Computed values

At the r2SCAN level, AgInGa (Ima2) shows a N(E) within ~0.2 eV of E_F of 0.368 states/eV per atom, a polarization-averaged intraband plasma energy of 7.609 eV and a product of resistivity and electron mean free path, averaged over directions of 9.933 10⁻¹⁶ Ω m².

At the rVV10 level, AlSCl (P3m1) (uniaxial strain ∥ [1-100]: +0.5%) shows a volume per atom of 23.6 A^3/atom.

According to PET-OMat-S (machine-learned potential), Au2C (P6_3/mmc) has a lowest Γ-point phonon frequency excluding acoustic modes (imaginary reported as negative) of -37.97 cm⁻¹.

According to LDA, HfV2WN4 (Pmm2) has a N(E) within ~0.2 eV of E_F of 0.409 states/eV per atom.

According to PBEsol, PbSn4SeTe4 (I4mm) (+1% (100) biaxial strain) has a strain energy of 1.575 meV/atom and an average in-plane stress (tensile positive) of 0.769 GPa.

According to r2SCAN+rVV10, MgHg3S2Te2 (R3m) has a ΔE_f of -0.38 eV atom⁻¹.

At the PBEsol level, Co2B (I4/mcm) (remark: without LO-TO splitting) shows a maximum zone-center phonon frequency (no LO-TO splitting) of 526 cm⁻¹.

According to PBEsol, WTi3N4 (Pmm2) has a bulk modulus of 303 GPa.

At the r2SCAN level, LiBaP (P-6m2) shows a volume per atom of 25.4 A^3/atom.

At the CHGNet 0.3.0 (machine-learned potential) level, TaMo5 (P2/m) (uniaxial strain ∥ [100]: +2%) shows a volume per atom of 16.3 A^3/atom.

According to PBEsol, CaNbSbO6 (Cm) has a VRH shear modulus G of 47.13 GPa, a Young's modulus (Voigt–Reuss–Hill average) of 120.8 GPa, an isotropic Poisson ratio (VRH) of 0.282, a speed of sound (longitudinal, polycrystalline) of 5.750 km s⁻¹ and an aggregate shear-wave velocity V_S of 3.169 km s⁻¹.

According to PBEsol, Y2SeS2 (C2/m) has an average high-frequency dielectric constant of 6.742 and a n_avg (long-wavelength limit, mean over directions) of 2.596.

At the HSE06 level, GeCu2O4 (C2/c) (+2.4% [100] uniaxial strain, lateral dimensions fixed) shows a calculated energy gap of 3.16 eV.

According to HSE06, MgGa2GeN4 (I-42m) (uniaxial strain ∥ [001]: -0.5%) has a calculated energy gap of 3.44 eV.

At the r2SCAN+D3(BJ)-ATM level, stannite Ag2ZnSiSe4 shows a volume per atom of 23.8 A^3/atom.

At the BEEF-vdW level, InS (R3m) (-2.4% (0001) biaxial strain) shows a strain energy of 9.262 meV/atom and an average in-plane stress (tensile positive) of -2.159 GPa.

At the vdW-DF3-opt1 level, Nb5Ni (Cmmm) (at p = 10 GPa) shows a N(E) within ~0.2 eV of E_F of 0.939 states/eV per atom.

At the PBEsol level, WNbSiGe (Pmm2) shows a bulk modulus of 190 GPa.

According to r2SCAN+D3(BJ), La3YO4Br2I2 (I4mm) has a ΔE_f of -3.30 eV atom⁻¹.

According to PBEsol, Hf2TiGeC4 (P3m1) has a bulk modulus of 160 GPa.

At the RPA@r2SCAN level, NaLi2N9 (C2/m) shows a mixing enthalpy with respect to C2/m LiN3 and C2/m NaN3 of 8.424 meV/atom.

At the SOGGA11 level, SrMg2ZnGa (I4mm) shows a N(E) within ~0.2 eV of E_F of 0.668 states/eV per atom.

At the PBEsol level, Ti3C2N (P-3m1) (uniaxial strain ∥ [1-100]: +2.4%) (remark: without LO-TO splitting) shows a maximum zone-center phonon frequency (no LO-TO splitting) of 687 cm⁻¹.

At the r2SCAN level, scheelite-type YVO4 (I41/a) (-2% uniaxial strain along [001]) shows a calculated energy gap of 3.16 eV. As measured, unstrained YVO4 (I41/amd) has a band gap of 3.8 eV.